Calculated properties

According to r²SCAN, S-site Ge in PtS (P4<sub>2</sub>/m) (1 in 16) has a substitutional energy of 1.8 eV.
At the PET-OMAD-S (machine-learned potential) level, Se-site Br (next to 2 In, 1 Sb and 1 Se) in InSbSe<sub>4</sub> (P2/m) (1 in 16) (remark: doubtful: it includes the strain energy of another functional's geometry) shows a substitutional energy of -1.1 eV.
At the PET-OMat-S (machine-learned potential) level, Mg-site Al in ordered Mg<sub>0.2</sub>Hg<sub>0.4</sub>Zn<sub>0.4</sub>Te (I-4m2) (1 in 5) shows a substitutional energy of 1.0 eV.
At the r²SCAN+D3(BJ) level, P-site Ti in Cu<sub>2</sub>AgPS<sub>4</sub> (Pmn2<sub>1</sub>) (1 in 4) shows a substitutional energy of -2.5 eV.
According to PET-OMat-S (machine-learned potential), B substituting for C in HgZnC4N4Se4 (I-4) (1 in 8) (remark: doubtful: it relaxed to a cell whose proportions differ from the given one's by over 8%) has a substitutional energy of 0.7 eV.
According to BEEF-vdW, Mo substituting for Zn (site 2 of 4) in 8H-ZnS (P63mc) (1 in 24) (remark: doubtful: it includes the strain energy of another functional's geometry) has a substitutional energy of 3.5 eV.
According to MS1, Al-site Ru in NiAs-type AlP (P6<sub>3</sub>/mmc) (1 in 18) (remark: doubtful: it includes the strain energy of another functional's geometry) has a substitutional energy of 0.3 eV.
At the r²SCAN level, Hf-site Sn (next to 2 S and 4 Se) in a sheet of ordered Hf<sub>0.4</sub>Zr<sub>0.6</sub>S<sub>1.4</sub>Se<sub>0.6</sub> (1 in 4) shows a substitutional energy of 4.1 eV.
According to LDA, Pt substituting for Si in wadsleyite (Mg2SiO4) (Imma) (1 in 8) (remark: doubtful: it includes the strain energy of another functional's geometry) has a substitutional energy of 10.9 eV.
According to optB88-vdW, Zn-site Hg in ZnCu<sub>2</sub>SiSTe<sub>3</sub> (Cm) (1 in 4) (remark: doubtful: it includes the strain energy of another functional's geometry) has a substitutional energy of 0.9 eV.
At the r²SCAN+rVV10 level, Rh-site Pt in NiRhCa<sub>2</sub>Ge<sub>2</sub> (P-4m2) (1 in 4) (remark: doubtful: it includes the strain energy of another functional's geometry) shows a substitutional energy of -0.1 eV.
At the HSE06+D3(BJ) level, S-site Se (site 2 of 8) in ordered Hf<sub>0.8</sub>Zr<sub>0.2</sub>S<sub>1.6</sub>Te<sub>0.4</sub> (P3m1) (1 in 24) shows a substitutional energy of 0.5 eV.
At the MS0 level, Na substituting for In in chalcopyrite AgInSe2 (I-42d) (1 in 8) (remark: doubtful: it includes the strain energy of another functional's geometry) shows a substitutional energy of 0.8 eV.
At the r²SCAN+rVV10 level, Sb-site Bi in La<sub>3</sub>CSb (P6<sub>3</sub>/mmc) (1 in 6) shows a substitutional energy of 0.4 eV.
According to HSE06, In substituting for Cu in stannite Cu2CdGeSe4 (I-42m) (1 in 8) (remark: doubtful: it includes the strain energy of another functional's geometry) has a substitutional energy of 1.7 eV.
At the r²SCAN level, Nb substituting for Zr in Zr2Co3Si4 (P21/c) (1 in 8) (remark: doubtful: it includes the strain energy of another functional's geometry) shows a substitutional energy of 0.7 eV.
According to r²SCAN+rVV10, Se substituting for Cl (next to 6 Cs) in Cs3Ag2Cl3Br2 (Fmmm) (1 in 9) has a substitutional energy of 3.2 eV.
According to PBEsol, Ge-site Fe in stannite ZnCu<sub>2</sub>GeS<sub>4</sub> (1 in 4) has a substitutional energy of 0.5 eV.
According to optPBE-vdW, Ge-site Bi in Hf<sub>2</sub>GeSb (P6<sub>3</sub>/mmc) (1 in 8) (remark: doubtful: it includes the strain energy of another functional's geometry) has a substitutional energy of 1.5 eV.
At the r²SCAN level, Sn-site Ga in SnRh<sub>2</sub>Y (I4/mmm) (1 in 8) shows a substitutional energy of 0.0 eV.
According to optB88-vdW, Al-site Bi (site 4 of 7) in Al<sub>4</sub>Mo (Cm) (1 in 24) (remark: doubtful: it includes the strain energy of another functional's geometry) has a substitutional energy of 1.6 eV.
According to r²SCAN, Ge-site Re in GeS<sub>2</sub> (I-42d) (1 in 10) (remark: doubtful) has a substitutional energy of 1.4 eV.
According to r²SCAN, P-site As (3-fold site) in ZnLaMg<sub>2</sub>P<sub>3</sub> (P6<sub>3</sub>/mmc) (1 in 18) has a substitutional energy of 0.1 eV.
According to PET-OMat-S (machine-learned potential), Zn-site In in ZnPdLaGe<sub>2</sub> (I-4m2) (1 in 5) has a substitutional energy of 0.6 eV.